Calculated properties

When SiSe2 (phase not stated) is measured, the cohesive energy is 3.61 eV per atom (heats of formation) and the density is 3.665 g/cm³. According to r²SCAN+rVV10, orthorhombic silicon(IV) selenide (SiSe2) [Cmc21] has an energy above hull of 50 meV/atom, a cohesive energy of 3.86 eV/atom and a density of 4.04 g/cm³. According to r²SCAN+rVV10, orthorhombic CsDy2LiS4 [Cmcm] (remark: 4f levels left out) has an energy above hull of 15 meV/atom and a density of 5.06 g/cm³.